| Formula | Symmetry | Functional | Remark | Formation energy referenced to the Cm phases of GaIn3N4 and GaSc3N4 [meV per atom] |
|---|---|---|---|---|
| GaSc2InN4 | P1 | PET-MAD-S 1.6+D3(BJ) (machine-learned potential) | doubtful: it relaxed to a cell whose proportions differ from the given one's by over 8% | 54.46 |
| GaScIn2N4 | P1 | PET-MAD-S 1.6+D3(BJ) (machine-learned potential) | doubtful: the cell and its end members may not have kept one structure | 47.26 |